Q: What does PET-MAD-S 1.6 (machine-learned potential) give for SrAg2GaGe in Imm2?
A: The bulk modulus is 61 GPa.

Q: What does GGA-PBEsol give for orthorhombic SrCuInS$_3$ in Cmcm?
A: The bulk modulus is 59 GPa.

Task: estimate the LDA result for Zn2Si2P2SbAs in C2.
Answer: bulk modulus 81 GPa

Q: What does PET-MAD-S 1.6 (machine-learned potential) give for orthorhombic TiV$_2$Si$_6$ in C222?
A: The bulk modulus is 161 GPa.

Q: What does GGA-PBEsol give for tetragonal FeIrCu$_2$ in P4mm (remark: not the ground state)?
A: The bulk modulus is 174 GPa.

Task: estimate the PET-OMAD-S (machine-learned potential) result for monoclinic Nb$_5$VMo$_2$ in C2.
Answer: bulk modulus 174 GPa

Q: What does GGA-PBEsol give for TaNi2Sn in Fm-3m?
A: The bulk modulus is 201 GPa.

Q: What does GGA-PBEsol give for CaScS2 in R-3m?
A: The bulk modulus is 83 GPa.